Calculated properties

α-quartz SiO$_{2}$, Ga substitutional on Si, charge -1, atom: O with 1 Si at 1.58 Å and 1 Ga at 1.82 Å, 1.8 Å from the defect; r2SCAN meta-GGA; ground-state q$_{Bader}$(O) -1.50 e; O Bader charge variation ΔQ with respect to the perfect lattice 0.13 e